First-principles data

Crystal  Symmetry  System  Functional  Remark  Result
B2 AgMg  #221  -  r2SCAN  not checked against measurements  contribution of open sheets to the total Fermi surface area 89 %; Sh,closed/SFS (area ratio, closed hole pockets to total Fermi surface) 11 %
NiBe  Pm-3m  -  r2SCAN  not checked against measurements; the lattice has imaginary phonons at 295 K in one or more functionals  Sh,closed/SFS (area ratio, closed hole pockets to total Fermi surface) 34 %; contribution of closed electron sheets to the total Fermi surface area 66 %
Ni4SiY  #65  with the a axis shorter than b  r2SCAN  not checked against measurements  contribution of open sheets to the total Fermi surface area 80 %; contribution of closed electron sheets to the total Fermi surface area 12 %; Sh,closed/SFS (area ratio, closed hole pockets to total Fermi surface) 7 %
CaAg  Cmcm  -  r2SCAN  not checked against measurements  contribution of open sheets to the total Fermi surface area 100 %
Nb2AlC MAX phase  P63/mmc  -  r2SCAN  not checked against measurements  contribution of open sheets to the total Fermi surface area 100 %
D019 Al3Y  -  -  r2SCAN  not checked against measurements  contribution of open sheets to the total Fermi surface area 90 %; Sh,closed/SFS (area ratio, closed hole pockets to total Fermi surface) 10 %
hcp Ca  -  -  r2SCAN  not checked against measurements  contribution of open sheets to the total Fermi surface area 53 %; contribution of closed electron sheets to the total Fermi surface area 47 %
Mo2N  I41/amd  -  r2SCAN  not checked against measurements; the lattice has imaginary phonons at 295 K in one or more functionals  contribution of open sheets to the total Fermi surface area 55 %; contribution of closed electron sheets to the total Fermi surface area 38 %; Sh,closed/SFS (area ratio, closed hole pockets to total Fermi surface) 8 %
CaPt5  #191  -  r2SCAN  not checked against measurements  contribution of open sheets to the total Fermi surface area 58 %; Sh,closed/SFS (area ratio, closed hole pockets to total Fermi surface) 40 %
Mg  #139  -  r2SCAN  not checked against measurements; in this method it relaxed into a higher symmetry; the lattice has imaginary phonons at 295 K in one or more functionals  contribution of open sheets to the total Fermi surface area 52 %; contribution of closed electron sheets to the total Fermi surface area 48 %
Heusler Cu2InSc  #225  -  r2SCAN  not checked against measurements  Sh,closed/SFS (area ratio, closed hole pockets to total Fermi surface) 58 %; contribution of closed electron sheets to the total Fermi surface area 42 %